First-principles data

monoclinic Sr2Ca2Au intermetallic in C2/m by r2SCAN -> formation energy -0.32 eV/atom
BiCu6O8Br in Fm-3m by r2SCAN -> formation energy -0.85 eV/atom
CePtGa in Pnma by r2SCAN -> formation energy -1.11 eV/atom
rhombohedral rubidium neptunium plutonium selenide (Rb4Np3PuSe8) in R-3m by r²SCAN+rVV10 -> formation energy -1.81 eV/atom
MgCo4In6 in I-42m by r2SCAN -> formation energy 0.02 eV/atom
CoIn in P6/mmm by r2SCAN -> formation energy 0.02 eV/atom
tetragonal yttrium copper germanide (YCu6Ge2) in P4/mmm by r2SCAN -> formation energy -0.25 eV/atom
trigonal sodium scandium tin chloride (NaScSnCl6) in P-31c by r²SCAN+rVV10 -> formation energy -1.97 eV/atom